| Compound | Symmetry | System | Method | Remark | Result |
|---|---|---|---|---|---|
| gaseous GaBr2I⁻ | - | doublet, anion of: dibromoiodogallium | ωB97X-D3(BJ) | - | Ga-Br distance (center to ligand) 2.401 Å; Ga-I distance 2.599 Å; Br-Ga-Br angle 107 degrees; Br-Ga-I angle 108 degrees |
| bare WC(0001), ending in W | - | reaction HfCl4 → HfCl3* + Cl*, 0.88 nm² cell | RPBE//r²SCAN+rVV10 | not checked against measurements | reaction energy (from the separated reactants to the adsorbed products) -0.82 eV |
| bare Ru(0001) | - | reaction nPrCOOH → C4H7O2* + H* (by C-H scission; nPrCOOH = butanoic acid), 1.01 nm² cell, gas at 10 Pa | transition-state theory on optB88-vdW//r²SCAN+rVV10 | r2SCAN+rVV10 missed its lab check on sticking probabilities | Arrhenius activation energy of the reaction from the adsorbed state (250 °C) 0.39 eV; log10 of the rate constant of the reaction from the adsorbed state in s⁻¹ (250 °C) 8.2; log10 of the reverse rate constant in s⁻¹ (250 °C) 5.7; log10 of the reaction probability per collision (250 °C) 0.0 |
| the gas-phase reaction Ti(N(CH3)2)3Cp → Ti(N(CH3)2)2Cp + N(CH3)2 | - | - | r²SCAN+rVV10//PBE0-D3(BJ) | not checked against measurements | reaction enthalpy at 298 K 272.4 kJ/mol |
| HfF4 (100) surface | - | reaction Hf* + 4 F* + 2 CH3SH(g) → Hf vacancy + HfF2(SCH3)2(g) + 2 HF(g) at a top Hf atom (originally bonded to 6 F), 1.52 nm² slab cell | rev-vdW-DF2//r²SCAN+rVV10 | r2SCAN+rVV10 missed its lab check on which materials etch | overall reaction energy per atom removed 4.53 eV |
| gaseous dichlorodioxotungsten (WO2Cl2) | - | W atom (bonded to 2 O and 2 Cl), isolated molecule | PBEsol ΔSCF on r²SCAN+rVV10 geometries | its lab check passed, but lacked some of these elements; its calibration, in a metal, may not carry over; less sure for a transition metal in a compound | core-level W 4f7/2 binding energy (from the vacuum level, calibrated to one measured line) 41.93 eV |
| gas-phase dissociation TiCpMe3 → TiMe3 + Cp | - | - | r²SCAN-D4//ωB97X-D3(BJ) | not checked against measurements | bond dissociation energy at 0 K 3.73 eV |
| gaseous GaF | - | name: gallium monofluoride | ωB97M-V//ωB97X-D3(BJ) | - | vertical ionization energy 10.69 eV |
| loss of one H atom from adsorbed HCOOH to the Mo(110) surface, leaving HCOO* and H*, at a chlorine precoverage of 5.3 atoms per nm² | - | slab cell with a surface area of 1.12 nm² | RPBE//rev-vdW-DF2 | the layer rearranges into a higher form than its reference, and a lower one may exist; the barrier may be too high, as the path starts above the reactants' lowest state | activation barrier from the adsorbed reactant 0.29 eV; reverse activation barrier from the separately adsorbed products 1.61 eV |
| CCCHO/Rh(211) adsorption system | - | - | rev-vdW-DF2 | this method missed its lab check | formation energy (against CH4(g), H2O(g) and H2(g)) 3.63 eV |
| hydroxylated monoclinic HfO2(-111), with 2.3 terminal OH and 2.3 bridging OH per nm² | - | Hf atom (in C6H15HfN2; bonded to 2 N and C, and to 2 O of the surface) of the adsorbed product of the step O-Hf(NEtMe)3* → O-Hf(NEtMe)(NMeCHMe)* + HNEtMe (earlier: Hf(NEtMe)4 binds at O-H and loses NEtMe as HNEtMe), coverage 0.76 per nm² | r²SCAN ΔSCF on r²SCAN+rVV10 geometries | its lab check passed, but had no case like this; the product may have lower forms; less sure for a transition metal in a compound | core-level Hf 4f7/2 binding-energy shift (relative to the substrate's own line) -0.89 eV; initial-state part of the Hf 4f7/2 shift (relative to the substrate's own line) -0.84 eV; final-state (screening) part of the Hf 4f7/2 shift (relative to the substrate's own line) -0.05 eV |
| Al(N(CH3)2)2Cp adsorbed on Al/Sc-terminated Al3Sc(111) | - | - | rev-vdW-DF2 | - | shortest bond from adsorbate Al to surface Al 2.66 Å; shortest bond from adsorbate Al to surface Sc 3.00 Å; shortest bond from adsorbate N to surface Sc 2.42 Å; shortest bond from adsorbate N to surface Al 2.11 Å; shortest bond from adsorbate C to surface Sc 2.74 Å; longest Al-N bond length within the adsorbate 1.96 Å |
| tetragonal GeSi3 | P-4m2 | point defect F_Ge, ordered alloy | HSE06 | this method missed its lab check | highest stable charge 1 e |
| Si(100)-(2×1):NH2,H with one NH2 and one H per dimer and the NH2 groups aligned along one side of the row | - | reaction N-H* + MoO2Cl2 → N-MoO2Cl* + HCl (first ligand exchange), in-plane supercell area 1.18 nm² | HSE06-D3(BJ)//r²SCAN+rVV10 with a CCSD(T) cluster correction | r2SCAN+rVV10 missed its lab check on barriers | activation barrier (from the adsorbed state) 0.62 eV; reverse barrier (from an intermediate) 0.48 eV; overall barrier (largest rise from any state to a later one, desorption included) 1.15 eV |
| B4 ZnO | - | Al_Zn–N_O pair, charge 0, Cs symmetry, local vibrational mode: the 8th highest of 9, in a phonon gap | r²SCAN | - | angle of the motion from the c axis (for the defect's Al) 85 degrees |
| reaction W((CH3)3CN)2(N(CH3)2)2(g) + H2(g) → W(s) + 2 CH3C(CH2)CH3(g) + 2 CH3NCH2(g) + 2 NH3(g) | - | - | RPBE//rev-vdW-DF2 | this method missed its lab check, putting depositions too far uphill | electronic reaction energy 1.38 eV; reaction free energy with each gas at 1 bar (200 °C) -1.95 eV; reaction free energy with each gas at 1 bar (300 °C) -2.62 eV; reaction free energy with each gas at 1 bar (400 °C) -3.27 eV |
| wurtzite AlN | P63mc | point defect O_N, charge 0, spin 1/2, about Cs symmetry, nucleus: Al with 4 N at 1.87 to 1.91 Å, 3.11 Å from the atom with the most spin, mean of 2 alike | HSE06 | this charge is never the stable one; the isotropic part lacks core polarization | principal ²⁷Al hyperfine value (smallest in size) 28.3 MHz; principal ²⁷Al hyperfine value (middle in size) 28.6 MHz; principal ²⁷Al hyperfine value (largest in size) 32.4 MHz |
| H-decorated O vacancy near the interface of amorphous HfO2 on amorphous In2O3 | - | 0.6 angstroms inside the In2O3 (amorphous) from interface 1 | HSE06 | one site in one model; a lower structure may be missing; the passivant doesn't stay bonded at the defect; binding against interstitial H probably comes from the glass's unlike sites, not an attraction; includes a wider rearrangement of the stack; not checked against measurements | binding energy (positive if bound) relative to interstitial H 4.9 Å into the amorphous In2O3 (Fermi level at mid-gap of amorphous In2O3) 0.50 eV |
| first intermediate in the aqueous cleavage of the Si-N bond of Si(OH)3-N(SiH3)2 (a cluster model of silicon nitride) by F⁻ | - | 3 further explicit waters, etchant at 1 mol/L, associative path; at this point: adduct | ωB97M-V/SMD//B3LYP-D4 | - | Si-N Wiberg bond order (bond to the leaving group) 0.68; intrinsic atomic orbital charge on the central Si 1.86 e; intrinsic atomic orbital charge on the leaving N -1.33 e; Si-F Wiberg bond order (new bond) 0.45 |
| amorphous InGaZnO4 with 6.9×10¹⁴ OH/cm² | - | reaction O-In(NMe2)2* + H2O → O-In(NMe2)(OH)* + HNMe2 (co-reactant's ligand exchange; following O-H* + In(NMe2)3 → O-In(NMe2)2* + HNMe2; the grafted In is bonded to one O and one OH of the surface), in-plane supercell area 1.16 nm² | HSE06-D3(BJ)//r²SCAN+rVV10 | not checked against measurements; one patch of a glass that a learned potential made | adsorption energy before reaction (negative if bound) -0.67 eV; reaction energy (from the separated reactants to the separated products) 0.01 eV; reaction energy (from the separated reactants to the separated products, at the best site found) -0.23 eV; reaction energy (from the separated reactants to the adsorbed products, before desorption) -1.37 eV; desorption energy of the gaseous product 1.37 eV |
| amorphous In-Ga-Zn-O (In:Ga:Zn = 1:3:2) | - | Ga atom (bonded to 5 O; to 4 O without the defect; 3.53 Å from the defect) at interstitial H (charge -1; as H on metal; nearest metals In at 1.8 Å, Zn at 2.2 Å, Zn at 2.9 Å, Zn at 2.9 Å and Ga at 3.1 Å) | r²SCAN | not checked against measurements; a learned potential made the glass; usually not the lowest form at this charge; includes a lasting rearrangement of the glass; without the cell's charged background, about 0.2 eV higher per unit of positive charge; with the core hole its sign may differ | initial-state Ga 1s binding-energy shift (relative to its element's mean in the defect-free film) -0.14 eV; initial-state Ga 1s binding-energy shift (relative to the same atom without the defect) -0.02 eV |
| amorphous SiOCN with 11% H (modelled as Si40O40N18C10H14) | - | reaction Si-O + H2O → Si-OH + H-O of one molecule with one Si-O bond, at one 1.62 Å bond picked as typical, with the attacked Si bonded to 3 O and 1 N, and the leaving O to 2 Si at an angle of 120° to the bond, in the product | r²SCAN+rVV10 | the glass is a bond-switching model; the attacked bond doesn't fully break | distance from the attacked Si to the leaving O 1.82 Å; distance from the attacked Si to the molecule's O 1.69 Å; distance from the molecule's O to the transferred H 3.32 Å; distance from the leaving O to the transferred H 0.99 Å |
| wurtzite AlN with La on 16.7% of the cation sites | - | (0001) film at -1% biaxial strain, one quasi-random Al40La8N48 cell, single domain | r²SCAN+rVV10 | this method missed its lab check | piezoelectric constant d33,f of a clamped film (along its normal) 3.15 pm/V |
| dissociative electron ionisation of an isolated BeH2 molecule giving neutral BeH, H⁺ and 2 outgoing electrons | - | - | ωB97M-V//ωB97X-D3(BJ) | not checked against measurements | thermochemical threshold energy at 0 K 17.57 eV |